DFT results

Hg₂TiSe₂S₂ [No. 42]
functional: DFT-PBEsol
electron effective mass: 0.36 mₑ

ZrNi₂P₂ [No. 139], +0.5% (100) biaxial strain
functional: DFT-r2SCAN
mean atomic volume: 13.0 Å3/atom

CsZnAs [No. 187]
functional: MACE-MPA-0 (machine-learned potential)
frequency of the lowest Γ-point optical mode (negative values denote imaginary frequencies): 52.01 1/cm

Cd₃PBr₂Cl [No. 6]
functional: DFT-r2SCAN
calculated E_gap: 1.63 eV

Sc₂YN₃ [No. 63]
functional: DFT-PBEsol
G_Hill: 144.8 GPa
Hill-averaged Young's modulus: 347.4 GPa
isotropic Poisson ratio (VRH): 0.200
speed of sound (longitudinal, polycrystalline): 8.799 km/s
transverse elastic wave velocity in the polycrystal: 5.391 km/s
θ_D from elastic constants: 768.3 K

Sc₃As₂S [No. 71], under 20 GPa
functional: r²SCAN+D3(BJ)
mean atomic volume: 16.5 Å3/atom

BiY3Se6 [Pm]
functional: rVV10
calculated E_gap: 1.44 eV

Mg₂HfGeSe₆ [No. 146]
functional: PET-OMAD-S (machine-learned potential)
ΔH_f: -0.86 eV atom⁻¹

Ag₂ZnBr₄ [No. 82]
functional: SevenNet-0 (machine-learned potential)
ΔH_f: -0.70 eV atom⁻¹

Hf₂W₃Mn [No. 166]
functional: MACE-MPA-0 (machine-learned potential)
G_Hill: 91.66 GPa
Hill-averaged Young's modulus: 243.0 GPa
elastic stiffness constant C11: 389.6 GPa
elastic stiffness constant C12: 189.1 GPa
elastic stiffness constant C13: 154.5 GPa
elastic stiffness constant C33: 326.9 GPa

ZrPt₂SSe₅ [No. 156]
functional: rVV10
average DOS within approximately ±0.2 eV of the Fermi level: 0.106 states/eV per atom
G_Hill: 28.05 GPa
Hill-averaged Young's modulus: 69.70 GPa
elastic stiffness constant C11: 138.3 GPa
elastic stiffness constant C12: 39.62 GPa
elastic stiffness constant C13: 23.26 GPa

Ga₃BP₃Sb [No. 156]
functional: DFT-HSE06
θ_D from elastic constants: 344.1 K

NaTaOCl₄ [No. 5], -2.4% (100) biaxial strain
functional: DD-RSH-CAM
calculated E_gap: 5.18 eV

FeMo3Al2 [P3m1]
functional: PBEsol+DMFT
remark: not the ground state
largest lasting magnetic moment of any d shell in the paramagnetic regime: 1.623 μ_B
maximum equal-time d-shell moment: 2.238 μ_B

MoPbO₂ [No. 12]
functional: r²SCAN+rVV10
average DOS within approximately ±0.4 eV of the Fermi level: 0.451 states/eV per atom
G_Hill: 25.84 GPa
Hill-averaged Young's modulus: 71.93 GPa
maximum phonon frequency at Γ (simulation cell): 462.5 1/cm
maximum local spin moment: 1.757 μ_B
isotropic Poisson ratio (VRH): 0.392

Li₂CaO₂ [No. 164]
functional: DFT-r2SCAN
mean atomic volume: 10.5 Å3/atom

Pt3S5O [R3]
functional: TASK
hole effective mass m_h* harmonically averaged over directions: 0.831 mₑ

Ta₅V [No. 123], ε_[110] = -3%, uniaxial
functional: DFT-r2SCAN
mean atomic volume: 17.2 Å3/atom

Sr₂MgAlIn₂ [No. 8], ε_[010] = +1.5%, uniaxial
functional: DFT-PBEsol
average DOS within approximately ±0.2 eV of the Fermi level: 0.428 states/eV per atom
strain energy: 1.302 meV/atom
uniaxial stress (tension positive): 0.956 GPa

ZnTe, [110] axis strained by +2.4%, remaining dimensions unchanged
functional: SG4
strain energy: 3.885 meV/atom
uniaxial stress (tension positive): 1.962 GPa

CaGaAlTe₄ [No. 125]
functional: DFT-r2SCAN
mean atomic volume: 31.8 Å3/atom

Ga₆N₂PAs₃ [No. 156]
functional: DFT-PBEsol
ΔH_f: -0.15 eV atom⁻¹

BaAuAgGe₂ [No. 119]
functional: BLYP
remark: doubtful: it includes the strain energy of another functional's geometry
ΔH_f: -0.37 eV atom⁻¹

Ba₆SnS₈ [No. 225]
functional: DFT-r2SCAN
crystal density: 3.950 g/cm^3
mean NN distance: 2.921 Å
unit-cell edge length a: 12.63 Å
⟨d⟩ from the Ba site to its 6 NNs: 3.186 Å

BaSrLaRuO₆ [No. 146]
functional: SCAN0
remark: not the ground state
net magnetization: 0.30 Bohr magnetons per atom

LiMgInO₃ [No. 44]
functional: SevenNet-l3i5 (machine-learned potential)
mean atomic volume: 10.6 Å3/atom

InGa₅B₂Sb₈ [No. 160], ε_[112̄0] = -2%, uniaxial
functional: HISS
strain energy: 3.053 meV/atom
uniaxial stress (tension positive): -2.021 GPa

Ru₂CoNi₂ [No. 12]
functional: PBEsol+SOC
net magnetization: 0.53 Bohr magnetons per atom

CaAu₅Zn [No. 119]
functional: DFT-PBEsol
mean atomic volume: 18.4 Å3/atom

stannite-type Ag₂ZnGeS₄
functional: SG4
hole effective mass m_h* harmonically averaged over directions: 0.278 mₑ

ScAsS₄ [No. 2]
functional: DFT (LDA)
ΔH_f: -0.90 eV atom⁻¹

Cu₂In [No. 15]
functional: DFT-HSE06
mean atomic volume: 15.3 Å3/atom